* Nb<sub>2</sub>W<sub>2</sub>Mo<sub>3</sub> in C2/m, no. 12: r²SCAN E<sub>f</sub> -0.08 eV/atom
* Ti2V3Cr in R-3m: r²SCAN E<sub>f</sub> 0.07 eV/atom
* SrZnIO<sub>6</sub> in P312, no. 149: r²SCAN E<sub>f</sub> -1.27 eV/atom
* Ni<sub>3</sub>Cu in Imm2, no. 44: r²SCAN E<sub>f</sub> 0.06 eV/atom
* high-temperature clinoenstatite (magnesium metasilicate) in C2/c, no. 15: r²SCAN E<sub>f</sub> -3.06 eV/atom [experimental value: MgSiO3 (I): formation enthalpy = -1548.9 kJ/mol (298.15 K, HF solution calorimetry)]
* C<sub>16</sub>H<sub>15</sub>BrN<sub>2</sub>OS<sub>2</sub> in P-1, no. 2: r²SCAN+rVV10 E<sub>f</sub> -0.02 eV/atom
* Sc<sub>3</sub>SeBr<sub>4</sub>Cl<sub>3</sub> in P3m1, no. 156: r²SCAN+rVV10 E<sub>f</sub> -2.13 eV/atom
* FePt<sub>7</sub>Cu<sub>4</sub> in C2/m, no. 12: r²SCAN E<sub>f</sub> -0.18 eV/atom